First-principles data

formula, space group, functional, remark, heat of formation [eV per atom]
TaHfSi2, "Pmmm, No. 47", GGA-PBE, doubtful: it includes the strain energy of another functional's geometry, -0.34
KEuHfNbO6, P4/nmm, GGA-PBEsol, -, -2.97
Co6MgP4, "P-6m2, No. 187", GGA-PBE, -, -0.65
SnSSe, "C2, No. 5", GGA-PBEsol, -, -0.38